1. low-density amorphous InGaZnO4 (5.53 g/cm³), O atom (bonded to 4 In; to 3 In without the defect; 2.40 Å from the defect) at an O vacancy holding one H (charge +1; as H on metal; the missing O was bonded to 2 In and 1 Zn; nearest metals In at 1.9 Å, In at 2.0 Å, In at 3.2 Å, Zn at 3.4 Å and In at 3.4 Å): r2SCAN meta-GGA (remark: not checked against measurements; a learned potential made the glass; includes a lasting rearrangement of the glass; without the cell's charged background, about 0.2 eV higher per unit of positive charge; with the core hole its sign may differ) initial-state ΔBE(O 1s) vs. the O mean in the defect-free film -0.10 eV, initial-state ΔBE(O 1s) vs. the same atom without the defect 0.19 eV
2. the aqueous cleavage of the Si-N bond of Si(NH2)2F-N(SiH3)2 (a cluster model of silicon nitride) by H3PO4, 3 further explicit waters, etchant at 1 mol/L, associative path: r2SCAN-D4/SMD//B3LYP-D4 (remark: this method missed its lab check) ΔG(INT3, adduct) vs. separated reactants at 25 °C -63.6 kJ/mol, ΔG_IM4 relative to the sum of the isolated reactants (adduct, T = 25 °C) -74.4 kJ/mol, relative Gibbs free energy of TS5 (2 H transfers, 25 °C, separated reactants = 0) -40.9 kJ/mol, relative Gibbs energy of intermediate 5 (adduct, 25 °C, separated reactants = 0) -65.2 kJ/mol, ΔG(isolated reactants → TS6) at 25 °C with the Si-N bond breaking in TS6 -51.2 kJ/mol, G_rel of the product complex (25 °C, reference: infinitely separated reactants) -89.6 kJ/mol
3. gas-phase dissociation Si(OMe)3(OPh)⁺ → Si(OMe)3⁺ + OPh: ωB97M-V//ωB97X-D3(BJ) (remark: not checked against measurements) reaction energy for dissociation at 0 K 2.72 eV
4. clean Ru(0001) surface, reaction Ru(EtCp)2 → C14H17Ru* + H* (by C-H scission; Ru(EtCp)2 = bis(ethylcyclopentadienyl)ruthenium) at a full inhibitor layer of 3-hexyne (bound by hexyne → C6H9* + ½ H2; 3.2 per nm²), 1.57 nm² cell: rev-vdW-DF2//r2SCAN+rVV10 (remark: not checked against measurements) reaction energy from the separated reactants to the adsorbed products 1.02 eV